Computed values

r2SCAN predicts that GePbCSn (R3m, No. 160) has an enthalpy of formation of 0.76 eV/atom.